Computed values

monoclinic hafnia in P21/c, monoclinic, (H(i) + Va(O)) complex, O site with 4 Hf ligands, mean bond length 2.20 Å, net spin moment 0 μB when the charge is -1 and 1 μB when it is -2 / DD-r2SCAN / mass-weighted structural difference ΔQ = (Σ mi ΔR_i²)^½ between charge states -1 and -2: 2.27 amu^½ Å / maximum ionic displacement between the -1 and -2 charge states: 0.11 Å
4H-SiC in P63mc, Be on Si's site next to Ti on Si's site, on the hexagonal site of Si and the quasi-cubic site of Si, net spin 1 μB at charge -1 and 0 μB at charge -2 / DFT-HSE06 / mass-weighted structural difference ΔQ = (Σ mi ΔR_i²)^½ between charge states -1 and -2: 1.12 amu^½ Å / maximum ionic displacement between the -1 and -2 charge states: 0.23 Å